Calculated properties

formula & space group & functional & remark & result \\
\hline
Ba$_2$PdSn & R3m, #160 & r2SCAN+rVV10 & - & ε$_2$ at 0.5 eV excluding the intraband (Drude) term 31; ε$_2$ at 0.75 eV excluding the intraband (Drude) term 22; ε$_2$ at 1 eV excluding the intraband (Drude) term 26; ε$_2$ at 1.25 eV excluding the intraband (Drude) term 20; ε$_2$ at 1.5 eV excluding the intraband (Drude) term 16; ε$_2$ at 2 eV excluding the intraband (Drude) term 7.2 \\
Li$_2$PdTeO$_6$ & R3, #146 & HSE06 hybrid DFT & - & computed direct gap E$_g$^dir 3.69 eV; computed band gap in the presence of spin-orbit coupling 3.66 eV; computed SOC-corrected minimum direct gap 3.66 eV \\
K$_3$Ag$_2$MnCl$_8$ & P-3m1, #164 & r2SCAN+U+rVV10 & - & enthalpy of formation -1.45 eV per atom \\
C32H26N2O2S4 & P-1 & r2SCAN+rVV10 & - & formation energy relative to the convex hull 157 meV/atom; cohesive energy per atom 5.15 eV per atom; mass density 1.51 g/cc \\
FePd2 & I4/mmm & r2SCAN meta-GGA & - & ε$_2$ at 3 eV excluding the intraband (Drude) term 13; ε$_2$ at 5 eV excluding the intraband (Drude) term 5.4 \\
Rb$_2$ThTeO$_6$ & Fm-3m, #225 & r2SCAN meta-GGA & - & maximum oxygen nuclear quadrupole resonance (NQR) frequency 2.09 MHz \\
K$_4$Ge$_2$O[B$_4$O$_8$(OH)]$_2$ & C2/c, #15 & r2SCAN meta-GGA & - & volume 11.7 Å3/atom \\
La$_3$MgPt$_8$ & R3m, #160 & r2SCAN meta-GGA & - & reflectivity at 450 nm 52 %; reflectivity at 550 nm 55 %; reflectivity at 633 nm 52 %; reflectivity at 650 nm 52 % \\
Ni6RhPd & P4/mmm & r2SCAN meta-GGA & - & unscreened intraband plasma energy 6.26 eV; lowest of the three principal unscreened plasma energies 6.03 eV; −Re(ε)/Im(ε) at a wavelength of 633 nm 0.63; solar absorptance of an opaque sample 26 %; fraction of daylight transmitted by a 10-nm-thick film 17 %; hyperbolic bandwidth 0.00 eV \\
Ti$_5$Fe$_7$ & P-3m1, #164 & r2SCAN meta-GGA & - & nearest-neighbour spacing d(Fe–Fe) 2.38 angstrom; distance between the nearest titanium and iron atoms 2.48 angstrom \\
Y2Au3Sn2 & R-3m & r2SCAN meta-GGA & - & density of states at the Fermi energy including spin-orbit interaction 0.35 per eV per atom \\
SrCoTaO$_5$ & C2/c, #15 & r2SCAN+U & elastically unstable & mass density 6.22 g/cc \\
BaNiSb2 & Cmcm & r2SCAN+rVV10 & - & G 31.0 GPa; tensile modulus 80.0 GPa; Poisson's ratio 0.29; mass density 7.04 g/cc; hydrostatic bulk modulus 62.6 GPa; universal anisotropy 0.16 \\
MnRhIr2 & P4/mmm & r2SCAN meta-GGA & - & volume 13.8 Å3/atom \\
La$_6$ScZn$_5$ & Cmmm, #65 & r2SCAN meta-GGA & - & reflectivity at 450 nm 63 %; reflectivity at 550 nm 58 %; reflectivity at 633 nm 62 %; reflectivity at 650 nm 62 % \\
Fe$_3$O$_2$(BO$_3$) ludwigite & Pbam, #55 & HSE06 hybrid DFT & - & computed E$_{gap}$ 1.55 eV \\
Ba2Ti6O13 & C2/m & r2SCAN+U & - & total magnetic moment per atom 0.00 μB per atom \\
PdV2O6 & C2/c & HSE06 hybrid DFT & - & computed E$_{gap}$ 2.01 eV \\
Ag$_2$TaV$_2$S$_6$ & P-1, #2 & r2SCAN meta-GGA & - & formation energy relative to the convex hull 33 meV/atom; cohesive energy per atom 4.62 eV per atom; mass density 5.25 g/cc; SOC-corrected formation energy -0.909 eV per atom \\
C$_{12}$H$_8$CuIN$_2$ & P-1, #2 & r2SCAN+rVV10 & - & formation energy relative to the convex hull 197 meV/atom; cohesive energy per atom 5.27 eV per atom; mass density 2.27 g/cc; SOC-corrected formation energy -0.001 eV per atom \\
Mn$_2$NiZn$_9$ & P-1, #2 & r2SCAN meta-GGA & - & volume 13.6 Å3/atom \\
C$_{16}$H$_{14}$BrNO$_2$ & P2$_1$, #4 & r2SCAN+SOC & - & valence-band spin splitting Δ$_v$ 0.00 meV; magnitude of the conduction-band spin splitting 0.00 meV \\
Sc$_2$Cr$_3$Si$_4$ & P4$_1$2$_1$2, #92 & r2SCAN meta-GGA & - & G 103 GPa; tensile modulus 235 GPa; Poisson's ratio 0.14; mass density 4.56 g/cc; hydrostatic bulk modulus 109 GPa; universal anisotropy 0.11 \\
Pd$_9$In$_2$Te & P4/mmm, #123 & r2SCAN meta-GGA & - & abs. cross section per particle volume (small sphere in water, 400–700 nm) 14 μm²/μm³; abs. cross section per particle volume (small sphere in water, 700–1350 nm) 3.6 μm²/μm³ \\